First-principles data

When a (010) slab of B3N2P in Cm, no. 8 (6.7-Å-thick slab) is calculated with MACE-MPA-0 (machine-learned potential) (remark: doubtful), the E_surf is 1.73 J/m².
When a neutral Pb vacancy (VPb) (site 1 of 2) in PZT 50/50 in P4mm, no. 99 (30-atom simulation cell, with respect to the elemental phases) is calculated with MACE-MPA-0 (machine-learned potential), the ΔEf is 3.51 eV.
When Ta2ReMoS8 in Cm, no. 8 is calculated with PBE+D3(BJ), the volume is 17.6 A^3/atom.
When the (110) surface of AlTaO4 in I41md (4.6 Å film) is calculated with HSE06@PBE, the calculated direct gap Eg,dir is 5.748 eV.